Computed values

According to RPBE, a lone W adatom on the Mg-alloyed Al(111) surface, with Mg in 25% of top-layer sites (remark: not checked against measurements; the adatom is metastable, as it's lower once it enters or rearranges the surface; functionals disagree on its spin; the added element's arrangement is assumed) has a hopping diffusion barrier in the easiest direction of 0.571 eV and a barrier for exchange with a surface atom of 0.144 eV.
At the r²SCAN+rVV10 level, an individual antimony adatom on the surface of monolayer 1T-SnS2 (remark: this method missed its lab check on barriers; may depend on the cell and k-mesh) shows a hopping diffusion barrier in the easiest direction of 0.202 eV.
At the r²SCAN+rVV10 level, an individual Re atom on the (111) surface of Pt (remark: this method missed its lab check on barriers) shows a hopping diffusion barrier in the easiest direction of 0.411 eV.
According to rev-vdW-DF2, a Ta monomer on the bare WC(0001) surface with W termination (remark: the same calculation in r2SCAN+rVV10 missed its lab check on barriers) has a hopping diffusion barrier in the easiest direction of 0.391 eV.
At the RPBE level, a single Au adatom on Mo(110) under 1.5% of biaxial tension (remark: not checked against measurements) shows a hopping diffusion barrier in the easiest direction of 0.166 eV.
According to RPBE, one W adatom on 0.25 ML C/Rh(111) (remark: not checked against measurements; the adatom is metastable, as it's lower once it enters or rearranges the surface; it may sink or react before it hops; the added element's arrangement is assumed) has a hopping diffusion barrier in the easiest direction of 1.249 eV.
According to RPBE, an individual Mg atom on the (100) surface of Au (remark: the same calculation in r2SCAN+rVV10 missed its lab check on barriers) has a hopping diffusion barrier in the easiest direction of 0.636 eV and a barrier for exchange with a surface atom of 0.115 eV.
At the rev-vdW-DF2 level, a B monomer on the bare TiN(111) surface with Ti termination (remark: the same calculation in r2SCAN+rVV10 missed its lab check on barriers; the program warned about an electronic state) shows a hopping diffusion barrier in the easiest direction of 0.791 eV.
At the HSE06//r²SCAN+rVV10 level, an isolated Ni adatom on H-terminated Si(100)-(2×1) (one H per dimer atom) (remark: the same calculation in r2SCAN+rVV10 missed its lab check on barriers; the adatom is metastable, as it's lower once it enters or rearranges the surface; it may sink or react before it hops; it lies within the top layers, so is no ordinary adatom; the saddle lies beneath the surface) shows a hopping diffusion barrier in the easiest direction of 0.691 eV.
At the RPBE level, an individual Nb atom on the (110) surface of Ta (remark: the same calculation in r2SCAN+rVV10 missed its lab check on barriers; functionals disagree on its spin) shows a hopping diffusion barrier in the easiest direction of 0.455 eV.
According to PBEsol, Fe_1 on monolayer WS2 (remark: the same calculation in r2SCAN+rVV10 missed its lab check on barriers) has a hopping diffusion barrier in the easiest direction of 0.999 eV.
According to RPBE, an isolated Mn adatom on Cu(111) under 3% biaxial compressive strain (remark: not checked against measurements) has a hopping diffusion barrier in the easiest direction of 0.020 eV.
At the RPBE level, an individual Sb atom on the (100) surface of Ag (remark: the same calculation in r2SCAN+rVV10 missed its lab check on barriers) shows a hopping diffusion barrier in the easiest direction of 0.718 eV and a barrier for exchange with a surface atom of 0.553 eV.
According to PBEsol, a single Sn adatom on diamond(111), with one H on each top C atom (remark: the same calculation in r2SCAN+rVV10 missed its lab check on barriers) has a hopping diffusion barrier in the easiest direction of 0.014 eV.
At the r²SCAN+rVV10 level, one Cu adatom on 0.25 ML Cl/Co(0001) (remark: not checked against measurements; the search for paths was incomplete; a lower site may have been missed; the adatom is metastable, as it's lower once it enters or rearranges the surface; it may sink or react before it hops; the added element's arrangement is assumed) shows a hopping diffusion barrier in the easiest direction of 0.164 eV.
At the PBEsol level, an individual In atom on the (110) surface of W (remark: the same calculation in r2SCAN+rVV10 missed its lab check on barriers) shows a hopping diffusion barrier in the easiest direction of 0.273 eV.